Simulation summary

wurtzite InN in P63mc, +3% shear strain between [1-100] and [0001]; DFT (LDA); strain energy 2.073 meV atom⁻¹; shear stress σ_s 1.482 GPa
Bi3AsSe6 in R3m, -1% biaxial strain in the (0001) plane; rVV10; strain energy 1.480 meV atom⁻¹; mean biaxial stress (tension positive) -0.844 GPa
zinc-blende ZnSe in F-43m, [001] axis strained by +3%, remaining dimensions unchanged; PET-OMat-S (machine-learned potential); strain energy 5.285 meV atom⁻¹; σ (uniaxial, tension positive) 2.335 GPa
hexagonal molybdenum ditelluride, +1% biaxial strain parallel to (0001); rev-vdW-DF2; strain energy 2.026 meV atom⁻¹; mean biaxial stress (tension positive) 1.458 GPa
SnSi4Ge2C in Cm, (001) plane strained biaxially by -4.5%, remaining dimensions unchanged; GFN1-xTB (tight binding); strain energy 53.86 meV atom⁻¹; mean biaxial stress (tension positive) -10.52 GPa
Na3H2At in I4/mmm, -2% biaxial strain parallel to (001); PET-MAD-S 1.6+D3(BJ) (machine-learned potential); strain energy 2.675 meV atom⁻¹; mean biaxial stress (tension positive) -1.102 GPa
Zr3S2Se4 in P-3m1, -2% biaxial strain in the (0001) plane; rVV10; strain energy 8.977 meV atom⁻¹; mean biaxial stress (tension positive) -2.859 GPa
rhombohedral potassium niobium oxide, -0.5% biaxial strain parallel to (10-10); DFT-PBEsol; strain energy 0.370 meV atom⁻¹; mean biaxial stress (tension positive) -0.833 GPa
Ge2SiN4 in Imma, -1.5% biaxial strain in the (001) plane; DFT-r2SCAN; strain energy 6.541 meV atom⁻¹; mean biaxial stress (tension positive) -7.671 GPa
Pb2CsF5 in I4/mmm, [100] axis strained by +1.6%, remaining dimensions unchanged; WC; strain energy 1.391 meV atom⁻¹; σ (uniaxial, tension positive) 1.469 GPa
In2AlAsSb2 in I-4m2, +1.5% biaxial strain in the (001) plane; DFT-PBEsol; strain energy 2.882 meV atom⁻¹; mean biaxial stress (tension positive) 0.973 GPa
CuC2N3 in Cmcm, +1% biaxial strain in the (010) plane; r²SCAN+D3(BJ); strain energy 0.408 meV atom⁻¹; mean biaxial stress (tension positive) 0.517 GPa
SnCu2MgSe4 in I-4, under +4.5% shear between [110] and [001]; DFT-r2SCAN; strain energy 4.859 meV atom⁻¹; shear stress σ_s 1.436 GPa
VNbMoP3 in R3, +1.6% biaxial strain in the (0001) plane; SevenNet-0 (machine-learned potential); strain energy 3.901 meV atom⁻¹; mean biaxial stress (tension positive) 2.572 GPa
HgZnCd2Be2S6 in Cm, under +0.75% shear between [100] and [010]; DFT-r2SCAN; strain energy 0.062 meV atom⁻¹; shear stress σ_s 0.128 GPa
SnCdCuAgSeS3 in P1, (010) plane strained biaxially by +3%, remaining dimensions unchanged; DFT-PBEsol; strain energy 17.15 meV atom⁻¹; mean biaxial stress (tension positive) 3.740 GPa
Ge3Si in P3m1, +2% biaxial strain parallel to (0001); PET-OMat-S (machine-learned potential); strain energy 8.947 meV atom⁻¹; mean biaxial stress (tension positive) 3.000 GPa
Sc2AlF9 in P-3m1, -0.8% biaxial strain in the (0001) plane; DFT (LDA); strain energy 0.675 meV atom⁻¹; mean biaxial stress (tension positive) -0.924 GPa
GaPO4 in I-4, +1% uniaxial strain along [110]; DFT-PBEsol; strain energy 0.087 meV atom⁻¹; σ (uniaxial, tension positive) 0.342 GPa
Al2NP in R3m, -2.4% biaxial strain parallel to (0001); DFT (LDA); strain energy 12.39 meV atom⁻¹; mean biaxial stress (tension positive) -5.340 GPa
Mg4ZnO5 in R-3m, +1.6% biaxial strain in the (0001) plane, other dimensions held; DFT-r2SCAN; strain energy 6.001 meV atom⁻¹; mean biaxial stress (tension positive) 6.572 GPa
2H-tungsten diselenide, -1% strain applied along the [11-20] axis; MACE-MPA-0+D3(BJ) (machine-learned potential); strain energy 1.227 meV atom⁻¹; σ (uniaxial, tension positive) -1.941 GPa
anatase-type TaNO, +0.75% biaxial strain parallel to (001); DFT-PBEsol; strain energy 1.705 meV atom⁻¹; mean biaxial stress (tension positive) 2.817 GPa
AuPt5 in P4/mmm, -1.2% biaxial strain parallel to (001); r²SCAN+SOC (remark: doubtful); strain energy 3.101 meV atom⁻¹